DFT results

HSE06 run on Al4V5 in I4/mmm, no. 139, (110) face, slab thickness = 12.2 Å (remark: doubtful: it includes the strain energy of another functional's geometry) finished: surface energy = 1.92 J/m²
HISS run on Ga6Y in P4/nbm, no. 125, (101) face, slab thickness = 4.6 Å (remark: doubtful: it includes the strain energy of another functional's geometry) finished: surface energy = 0.97 J/m²
PBEsol run on Cs5CuSb2 in R-3m, (10-10) surface, 9.2 Å film finished: surface energy = 0.26 J/m²
LDA run on BrCs2I3Sn in Immm, no. 71, (100) face, slab thickness = 14.4 Å (remark: doubtful: it includes the strain energy of another functional's geometry) finished: surface energy = 0.10 J/m²
PBEsol run on magnesium sulphate in I-4, no. 82, (100) face, slab thickness = 5.2 Å finished: surface energy = 0.28 J/m²
r²SCAN run on B4CaSc in P6/mmm, no. 191, (11-20) face, slab thickness = 6.3 Å finished: surface energy = 2.12 J/m²
MACE-MPA-0 (machine-learned potential) run on Ti6CoCu5 in C2/m, (001) surface, 18.9 Å film finished: surface energy = 1.56 J/m²
PBEsol run on CFFrO3Pb in P-6m2, no. 187, (11-20) face, slab thickness = 10.8 Å (remark: doubtful: the cells may differ in a second way, such as a distortion that only some of them made, so their differences needn't come from the stated change) finished: surface energy = 0.18 J/m²
HSE06 run on Au2Zn3 in P-3m1, no. 164, (10-10) face, slab thickness = 11.1 Å (remark: doubtful: it includes the strain energy of another functional's geometry) finished: surface energy = 1.09 J/m²
PET-OMat-S (machine-learned potential) run on Au2BiSr2 in Cmmm, no. 65, (110) face, slab thickness = 13.5 Å finished: surface energy = 0.62 J/m²
SevenNet-0 (machine-learned potential) run on FeSi-type chromium monogermanide, (001) face, slab thickness = 4.7 Å finished: surface energy = 1.04 J/m²
PBEsol run on BaCu4P2 in R-3m, (10-11) surface, 3.4 Å film finished: surface energy = 1.22 J/m²